First-principles data

Q: What does DFT-PBEsol give for CsRbAgBiBr6 [P4mm, #99] (remark: doubtful: the cell and its end members may not have kept one structure)?
A: The formation energy referenced to the P4/mmm phases of Cs2AgBiBr6 and Rb2AgBiBr6 is -0.861 meV per atom.